Within PBE0-D3(BJ)//ωB97X-D3(BJ), the gas-phase dissociative ionization e⁻ + GeEtCl3 → GeCl3 + C2H5⁺ + 2 e⁻ (remark: not checked against measurements) is found to have a minimum energy thermochemically required for the reaction at 0 K of 11.29 eV. Within LAK, LiB (space group P63/mmc, No. 194) (r2SCAN structure) (remark: the lattice has imaginary phonons at 295 K in one or more functionals) is found to have a ρλ along the a axis at constant λ of 65.8 ×10⁻¹⁶ Ω m², a (ρ₀λ)_c, constant mean free path of 7.15 ×10⁻¹⁶ Ω m² and a ρλ product (constant mean free path, from the direction-averaged conductivity) of 17.6 ×10⁻¹⁶ Ω m². Within r2SCAN+rVV10 on rescaled rev-vdW-DF2 geometries, substitutional In at the Rh site 2.3 Å below the Al/Rh-terminated RhAl(110) surface (remark: the same calculation in rev-vdW-DF2 missed its lab check on pure metals; metastable, as a structure with a displaced host atom lies over 1 eV lower) is found to have a substitution energy of In for Rh (In referenced to gas-phase InH3 minus 3/2 H2, Rh to solid Rh) of 1.07 eV and a segregation energy E_seg with respect to the same type of site at a depth of 4.3 Å (negative if this site is favoured) of -0.98 eV. Within hybrid DFT (HSE06), Re on C's site in C (space group Fd-3m) (remark: not converged with the cell's size; spin-orbit coupling matters here, and is left out; less sure for a partly filled d or f shell; the host's gap may be too narrow) is found to have a charge-state transition level (0/-) referenced to the VBM of 3.21 eV and a charge-state transition level (0/-) under the CBM of 2.09 eV. H2* dissociation to 2 H* on Mo(110) was studied in rev-vdW-DF2 (remark: this method missed its lab check; it probably has a faster way to split), where its activation energy from the adsorbed reactant equals 0.07 eV and its transition-state energy relative to the gas-phase reactant equals -0.33 eV. A Mo atom (in Cl3MoO; bonded to O and 3 Cl, and to 2 Ru of the surface) of reacted MoOCl4 (split into Cl3MoO (on Al and Ru) and Cl (on Al and Ru)) on clean RuAl(110) slab (coverage 1.00 per nm²) was studied in PBEsol ΔSCF on r2SCAN+rVV10 geometries (remark: not checked against measurements; other products may be lower; less sure for a transition metal in a compound), where its Mo 3d5/2 core-level shift relative to Mo bonded to O and 4 Cl in gas-phase MoOCl4, with the work function of the adsorbate-free surface added equals -5.63 eV. Within HSE06-D3//r2SCAN+rVV10, SiH3(NMe2) adsorbed on amorphous SiO2 with 4.1 OH per nm² (coverage 0.69 per nm², intact) (remark: the same calculation in r2SCAN+rVV10 missed its lab check; one small patch, and a learned potential made the glass; the surface is metastable, as it has a lower form) is found to have an adsorption energy E_ads (negative = exothermic) of -0.88 eV. Au on Si's site next to N on Si's site in diamond cubic Si (space group Fd-3m) (charge -1, Cs symmetry) was studied in DFT (r2SCAN), where its average N–Si bond length (3 bonds of the defect N, 64-site supercell, single k-point) equals 1.852 angstrom and its total spin magnetic moment equals 1 Bohr magnetons. Within hybrid DFT (HSE06), an O atom (bonded to 3 Zr at 2.05 to 2.17 Å; 2.3 Å from the defect's centre; 0.8 Å into the amorphous ZrO2 from the interface) at interstitial H (charge -1; 0.1 Å into the amorphous Al2O3 from the interface) in a stack of amorphous ZrO2 on amorphous Al2O3 (remark: one small model of the interface) is found to have a ground-state intrinsic atomic orbital (IAO) charge on the oxygen atom of -0.75 e. Within rev-vdW-DF2//r2SCAN+rVV10, the etch reaction SnF4(s) + HNMe2(g) → SnF3(NMe2)(g) + HF(g) of SnF4(s) (space group I4/mmm) (remark: only r2SCAN+rVV10 has a lab check's verdict) is found to have an overall ΔE per removed atom of 1.72 eV. Within r2SCAN+rVV10, EtCOOH adsorbed on a free monolayer of MoS2 (coverage 0.72 per nm², intact) is found to have a Bader charge on the adsorbate (net, positive for electron loss) of -0.01 e and an adsorption-induced vacuum level shift of -0.10 eV. the aqueous conversion of [Hf(SO4)(H2O)7]²⁺ (square antiprismatic, singlet, ligand bound by 1 sulfuryl O) to [Hf(SO4)(H2O)6]²⁺ (dodecahedral, singlet, ligand bound by 2 sulfuryl O) (balanced by liquid water; ligand, in any protonation state: sulfate) was studied in r2SCAN-D4/SMD//B3LYP-D4 with no outer waters (remark: not checked against measurements), where its standard free energy change ΔG° at 25 °C equals -9.8 kJ mol⁻¹. Within LAK on r2SCAN geometries, a Zn atom (bonded to 4 O; to 5 O without the defect; 3.11 Å from the defect) at interstitial H (charge -1; as H on metal; nearest metals Zn at 1.7 Å, In at 1.8 Å, Zn at 2.6 Å, Zn at 3.1 Å and Ga at 3.2 Å) in a-InGaZnO (In:Ga:Zn = 5:1:3) (remark: such values missed their lab check; a learned potential made the glass; usually not the lowest form at this charge) is found to have a QCC C_Q for Zn-67 of -18.5 MHz. Within transition-state theory on r2SCAN+rVV10, the reaction [C2H5O]* + HfI4 → I* + [C2H5O]HfI3 at a full inhibitor layer of ethanol (bound by EtOH → C2H5O* + ½ H2; 5.7 per nm²), less one molecule per cell, on bare Ru(0001) (1.57 nm² cell, gas at 10 Pa) (remark: not checked against measurements; a lower path may exist; from a constrained structure, not a true saddle; the separated products may be too high; the top may be a constrained point on the way into the layer; with estimated vibrations) is found to have a log10 of net reaction events per site per second at 150 °C, disregarding competing reactions of -1.5, a log10 of net reaction events per site per second at 250 °C, disregarding competing reactions of -1.7 and a log10 of net reaction events per site per second at 350 °C, disregarding competing reactions of -1.7. An inhibitor layer of 1-hexyne (bound by BuCCH + H* → C6H11*) on a-Al2O3 slab with 7.2 surface OH per nm² (1.11 nm² cell, 0.9 molecules per nm²) was studied in r2SCAN+rVV10 (remark: one patch of a glass that a learned potential made; sensitive to the site; the slab has a lower form; this layer may not form), where its mean surface-adsorbate C-O bond length equals 1.34 angstrom, its average total Bader charge of the largest chemisorbed fragment of a molecule equals 0.58 e and its shift in the slab cell's dipole moment on inhibitor coverage, relative to the uninhibited surface (positive end towards vacuum counted as positive) equals -0.06 e Å. the gas-phase dissociative electron attachment e⁻ + ZrClBr2 → ZrClBr⁻ + Br was studied in PBE0-D3(BJ)//ωB97X-D3(BJ) (remark: not checked against measurements; a ground state's spin is unsure), where its minimum energy thermochemically required for the reaction at 0 K equals 3.25 eV. LaNiZn (space group P-62m, No. 189) (r2SCAN structure) was studied in LAK + Boltzmann transport with a constant relaxation time (remark: the same calculation in r2SCAN missed its lab check on Hall coefficients for a constant mean free path), where its ordinary low-field Hall coefficient R_H for B ∥ a at 295 K (negative for electrons) equals -2.23 ×10⁻¹⁰ m³/C, its low-field ordinary Hall coefficient R_H at 295 K for B ∥ c equals 1.66 ×10⁻¹⁰ m³/C and its orientation-averaged normal Hall coefficient at 295 K (low field, negative for n-type conduction) equals -0.929 ×10⁻¹⁰ m³/C. Within r2SCAN+rVV10, a w-Al0.67Sc0.33N(0001) capacitor (Pt(111) electrodes, shorted, V = 0) (8 cation planes thick, ordered alloy with zigzag chains of the rarer cation, fcc Pt strained to fit the film, abrupt single-domain model, with 1/3 N removed and 1/3 O added for each outermost cation at its top interface, polarized toward the top interface) (remark: not checked against measurements; includes any change in the interface's reconstruction) is found to have an energy change from the stoichiometric interface (relative to N2 and O2 at 0 K, uncorrected) of -3.61 eV per N replaced. Within RPBE, interstitial H at the Σ5 (210)[001] symmetric tilt grain boundary in NiAl with the CsCl structure (one solute atom per 0.73 nm²) (remark: not checked against measurements) is found to have a segregation energy of the most favorable segregation site, with respect to an interstitial site in bulk NiAl (negative for binding) of -0.62 eV. a free-standing (101) slab of polar orthorhombic (Pca21) Hf0.5Zr0.5O2 with 8 cation layers (polar axis c, Hf and Zr in alternate planes, at +3% biaxial strain, bare) was studied in PBEsol on r2SCAN+rVV10 geometries (remark: not checked against measurements; it may have no barrier to the lower form; only metastable), where its vacuum level difference between the polar faces (positive minus negative) equals -0.97 eV. The band of the antisymmetric N-C stretch of CH3 bonded to N (mixed with the skeletal bend at Hf bonded to five N; 2 modes per cell) at the reacting site after the step N-H* + Hf(NMe2)4 → N-Hf(NMe2)3* + HNMe2 on (NH2 + H)/AlN(10-10) at full coverage (one NH2 atop each surface Al, one H atop each surface N) (0.9 nm² cell) was studied in r2SCAN+rVV10 (remark: noisy force constants; the product may have lower forms), where its bond-projected interatomic force constant in Cartesian coordinates equals 20.4 eV/Å² and its proportion of the band due to the named motion equals 60 %. polar orthorhombic (Pca21) ZrO2 with Sr on 3.12% of the cation sites and compensating vacancies on 1.56% of the O sites ((111) film at -1% biaxial strain, one quasi-random Zr31SrO63 cell, uniform polarization reversal with the polar and spacer layers swapping roles) was studied in r2SCAN+rVV10 (remark: not checked against measurements), where its polarization switching barrier equals 46.2 meV per formula unit, its energy of the switched state relative to the initial state, with the dopant sites unchanged equals 27.6 meV per formula unit, its P_s = ΔP/2 along the c axis equals 50.5 μC/cm² and its spontaneous polarisation normal to the film surface, P_s,⊥ equals 29.8 μC/cm². Within ωB97M-V//ωB97X-D3(BJ), the gas-phase dissociative electron attachment e⁻ + IrCp(CO)(N2) → IrCp(CO)⁻ + N2 (remark: not checked against measurements) is found to have a minimum energy thermochemically required for the reaction at 0 K of -0.25 eV. the gas-phase reaction [ZnMe(OMe)]2 → 2 ZnMe(OMe) was studied in PBE0-D3(BJ) (remark: not checked against measurements), where its enthalpy change of dissociation at 298 K equals 148.1 kJ mol⁻¹ and its reaction entropy change at 298 K, 1 bar equals 157 J/(mol K). Within PBEsol ΔSCF on r2SCAN+rVV10 geometries, a C atom (bonded to 3 C, and to Ir of the surface) of intact adsorbed (1,3-cyclohexadiene)(methylcyclopentadienyl)iridium on clean Ir(111) (coverage 0.98 per nm²) (remark: not checked against measurements; partly dissociated, with a bond stretched by over 18%) is found to have a core-level C 1s binding-energy shift (relative to C bonded to 3 C and Ir in gaseous Ir(MeCp)(chd), after adding the adsorbate-free surface's work function) of -0.23 eV. Within LAK on r2SCAN geometries, an In atom (bonded to 6 O at 2.15 to 2.24 Å) in amorphous InGaZnO4 (defect-free, quenched sample 7) (remark: such values missed their lab check, which had only other elements; a learned potential made the glass) is found to have a ¹¹⁵In quadrupole coupling C_Q (eQV_zz/h) of 88 MHz. Rh at the Pd site of monolayer PdS2 in the pentagonal phase (free-standing) was studied in hybrid DFT (HSE06) (remark: the carrier is lower when delocalised; such values missed their lab check), where its charge-state transition level (+/0) referenced to the VBM equals -0.41 eV, its charge-state transition level (+/0) under the CBM equals 2.60 eV and its vacuum-referenced (+1/0) charge transition level equals -6.62 eV. Within ωB97X-D3(BJ), gaseous BiH2⁺ (singlet, cation of: bismuth dihydride) is found to have a ZPE of 0.293 eV. C on Si's site next to a vacancy of N in β-Si3N4 (space group P63/m) (charge +3, on the N site with 3 Si at 1.73 Å, atom: Si with 3 N at 1.65 to 1.66 Å, 2.4 Å from the defect) was studied in DFT (r2SCAN), where its QTAIM atomic charge of Si in the ground state equals 2.96 e and its Bader charge difference Δq of Si (defective minus pristine crystal) equals -0.12 e. Within PBEsol on r2SCAN+rVV10 geometries, an isolated slab with 6 metal-atom layers built from bulk antipolar Pbca HfO2 in the (100) orientation (indexed on a 10.0 × 5.2 × 5.0 Å cell, at -3% biaxial strain, bare) (remark: not checked against measurements; it may have no barrier to the lower form; only metastable) is found to have a surface energy per unit area (mean of both faces, relative to the equally strained crystal) of 2.04 J/m², an E − E_bulk(monoclinic P21/c, unstrained) of 649.4 meV per cation and an absolute electrostatic potential energy difference between the vacuum regions on either side of the slab of 0.00 eV. Within r2SCAN+rVV10//rev-vdW-DF2, the surface step CH3NCCH2* + O* → CH2CNCH2* + OH* on the (111) face of copper (remark: not checked against measurements) is found to have a ΔE of reaction with adsorbates at infinite separation of -0.21 eV. Within DFT (r2SCAN), an O atom (neighbours Ga at 1.89 Å (which has 5 O), Zn at 1.96 Å (4 O), Zn at 2.02 Å (4 O)) in a-InGaZnO (In:Ga:Zn = 2:1:3) (defect-free, quenched sample 1) (remark: not checked against measurements; a learned potential made the glass) is found to have an O 1s binding energy shift in the initial-state approximation, relative to the O mean in the pristine film of 0.17 eV.